With transition-state theory on optB88-vdW//r2SCAN+rVV10, we obtain for bis(ethylcyclopentadienyl)ruthenium adsorbed on a full inhibitor layer of aniline (bound by aniline → C6H6N* + H*; 1.4 per nm²) on dried amorphous SiO2 surface exposing strained Si sites (free OH density 1.4 nm⁻²) (1.45 nm² cell, gas at 10 Pa) (remark: not checked against measurements; one patch of a glass that a learned potential made; the slab has a lower form; with estimated vibrations) a log10 of the equilibrium fractional coverage by the intact molecule at 250 °C, ignoring reactions of -3.4.

With transition-state theory on HSE06-D3(BJ)//r2SCAN+rVV10, we obtain for H2 adsorbed on β-Si3N4(0001) with 6.0 OH and 6.0 NH per nm², carrying the product of O-H* + Mo(NtBu)2(NMe2)2 → O-Mo(NtBu)2(NMe2)* + HNMe2 (1.50 nm² cell, gas at 10 Pa) (remark: not checked against measurements; the precursor's own reaction is doubtful; the slab has a lower form) a log10 of the equilibrium fractional coverage by the intact molecule at 250 °C, ignoring reactions of -7.1.

Calculations on dicarbonyl(cyclopentadienyl)cobalt adsorbed on a full inhibitor layer of (dimethylamino)trimethylsilane (bound by SiMe3(NMe2) → SiC5H14N* + ½ H2; 2.0 per nm²), less one molecule per cell, on pristine Co(0001) (1.47 nm² cell, gas at 10 Pa) with transition-state theory on r2SCAN+rVV10 (remark: not checked against measurements; with estimated vibrations) yield a log10 of the equilibrium fractional coverage by the intact molecule at 250 °C, ignoring reactions of 0.0.

With transition-state theory on r2SCAN+rVV10, we obtain for MoCl5 adsorbed on a full inhibitor layer of (dimethylamino)trimethylsilane (bound by SiMe3(NMe2) + H* → SiC3H9* + C2H7N; 3.1 per nm²), less one molecule per cell, on surface-hydroxylated (-111)-oriented monoclinic HfO2 carrying 2.3 terminally bound and 2.3 bridged OH per nm² (1.31 nm² cell, gas at 10 Pa) (remark: not checked against measurements; the reference layer relaxed to a lower form; with estimated vibrations) a log10 of the equilibrium fractional coverage by the intact molecule at 400 °C, ignoring reactions of -5.1.